Simulation summary

TASK predicts that a Si dangling bond (backed by one Ge, one O and one Si) with Sb in place of the Si near the interface of HfO2/SiO2 on Si0.75Ge0.25(001) strained to Si (0.6 Å into the Si0.75Ge0.25 from interface 1, the upper (001) face of Si0.75Ge0.25 against SiO2) (remark: one site in one model; shallow levels aren't counted) has a stable charge from the valence band maximum to the conduction band minimum of Si₀.₇₅Ge₀.₂₅ of 0.00 e.

LAK + a Boltzmann-Landauer line model predicts that a polycrystalline θ-CuAl2 interconnect line with no liner (aspect ratio 2, 295 K, diffuse walls, grain length = line width) (remark: not checked against measurements; some of the line model's inputs missed their lab checks; the grain boundaries' resistance may not be converged) has a R_line per unit length at trench CD = 8 nm of 1950 Ω/μm, a R_line per unit length at trench CD = 10 nm of 1050 Ω/μm, a R_line per unit length at trench CD = 15 nm of 354 Ω/μm, a R_line per unit length at trench CD = 20 nm of 167 Ω/μm and a R_line per unit length at trench CD = 50 nm of 17.4 Ω/μm.

ωB97X-D3(BJ) gives gaseous Mo(NtBu)2(OH)2 (name: bis(tert-butylimido)dihydroxomolybdenum) a zero-point energy E_ZP of 7.678 eV.

transition-state theory on r²SCAN+rVV10 predicts that p-toluidine adsorbed on clean Mo(110) (1.12 nm² surface unit cell) has an Arrhenius activation energy of molecular desorption at 250 °C of 3.57 eV, a log10 of the attempt frequency for molecular desorption in s⁻¹ at 250 °C of 20.1, a log10 of the molecular desorption rate constant in s⁻¹ at 150 °C of -22.5, a log10 of the molecular desorption rate constant in s⁻¹ at 250 °C of -14.3, a log10 of the molecular desorption rate constant in s⁻¹ at 350 °C of -8.8 and a log10 of the molecular desorption rate constant in s⁻¹ at 450 °C of -4.9.

ωB97M-V/SMD//B3LYP-D4 predicts that the aqueous cleavage of the Si-C bond of Si(OSiH3)3-CH3 (a cluster model of a low-k organosilicate) by F⁻ with NH4⁺ (3 further explicit waters, etchant at 1 mol/L, its parts already together, direct path with no adduct) (remark: this method missed its lab check) has a gas-phase electronic contribution to the activation free energy at 25 °C of 139.6 kJ mol⁻¹, a continuum solvation component of the Gibbs free energy barrier at 25 °C of 3.0 kJ mol⁻¹, a ZPE part of the Gibbs barrier (25 °C) of -11.1 kJ mol⁻¹, a thermal enthalpy part of the Gibbs energy barrier at 25 °C of 6.2 kJ mol⁻¹ and an entropic component of the activation free energy (−TΔS, 25 °C) of 43.2 kJ mol⁻¹.

r²SCAN+rVV10 gives the reaction NH2* + aniline → NHPh* + NH3 on amorphous Si₃N₄, surface groups: 4.3 NH₂/nm² + 4.3 NH/nm² (1.16 nm² surface unit cell) (remark: this method missed its lab check on barriers; its edge-sharing tetrahedra may be unusually reactive; one patch of a glass that a learned potential made; the adsorbed and transition states count from slightly different forms of the surface; the slab has a lower form) a transition-state energy relative to the adsorbed state of 1.85 eV.

LDA on r²SCAN+rVV10 geometries predicts that a free-standing (011) film of 8 cation layers cut from polar orthorhombic (Pca21) Hf0.5Zr0.5O2 (polar axis c, Hf and Zr in alternate planes, at -3% biaxial strain, bare, faces named by its polarization as cut) (remark: not checked against measurements) has a ΔE_bulk of the parent crystal at the same strain vs. the strain-free m-phase (P21/c) of 75.0 meV per cation.

transition-state theory on ωB97M-V//r²SCAN+rVV10 predicts that the reaction Hf(NMe2)4 → HfC8H24N4(H)* (in which the surface's O-H bond parts, with what it took from the surface in brackets; Hf(NMe2)4 = tetrakis(dimethylamido)hafnium) at a full inhibitor layer of hexamethyldisilazane (bound by SiMe3(NHSiMe3) + H* → SiC3H9* + SiC3H11N; 2.5 per nm²) on amorphous HfO₂ with 6.7 OH per 100 Å² of surface (cell footprint 1.19 nm², gas pressure set to 10 Pa) (remark: not checked against measurements; one patch of a glass that a learned potential made; with estimated vibrations) has an Arrhenius activation energy of the reaction from the adsorbed state at 250 °C of 0.34 eV, a log10 of the surface reaction rate constant relative to the adsorbed state, k in s⁻¹, T = 250 °C of 7.6 and a log10 of forward reaction events per site per second at 250 °C, disregarding the reverse reaction of -0.6.

HSE06 gives Auᵢ in silicon (Si) (N↑ − N↓ equivalent to 1 μB at q = 0 and 0 μB at q = -1, higher-lying local minimum at q = 0) (remark: one charge is never the lowest (negative U)) a mass-weighted atomic displacement between the relaxed 0 and -1 charge states of 23.65 amu^½ Å and a max. atomic displacement, 0/-1 of 1.58 Å.

ωB97M-V/SMD//B3LYP-D4 predicts that the first transition state in the aqueous cleavage of the Ge-O bond of Ge(GeH3)3-OH (a cluster model of germanium) by H2O2 (keeping its O-O bond) (3 further explicit waters, etchant at 1 mol/L, associative path; at this point: Ge-O forms and 2 H transfers) has a Wiberg bond order between the central Ge and the leaving O of 0.47, an intrinsic atomic orbital partial charge on the central germanium atom of 0.45 e, a q_IAO(leaving O) of -0.90 e and a Wiberg bond index of the forming Ge–O bond of 0.33.

ωB97M-V//ωB97X-D3(BJ) gives the gas-phase dissociation Al(vinyl)Cl2 → Al(vinyl)Cl + Cl (remark: not checked against measurements) a bond cleavage energy at 0 K of 5.20 eV.

ωB97X-D3(BJ) predicts that the transition state for the gas-phase silylation reaction HfI₄ + Si₂H₆ → Hf(SiH₃)I₃ + SiH₃I (singlet PES) has a length of the breaking Hf–I bond of 2.89 Å, a Mayer bond order of the breaking Hf–I bond of 0.56, a length of the breaking Si–Si bond of 2.66 Å, a Mayer bond order for the silicon–silicon bond being cleaved of 0.45, an incipient Hf–Si bond distance of 2.72 Å and a Mayer bond order between the bond-forming Hf and Si atoms of 0.61.